{"formula": "silicon dangling bond with three oxygen back bonds near the interface between SiO2 and Si(001) (model 3)", "case": "3.6 Å into the amorphous SiO2 from interface 2, total charge +1, reaction: Si-H + H on an anion → bare Si + H2", "xc": "HSE06", "remark": "one path at one site in one model; this method missed its lab check", "forward barrier [eV]": 0.75, "reverse barrier [eV]": 0.33, "reaction energy (final less initial state) [eV]": 0.42}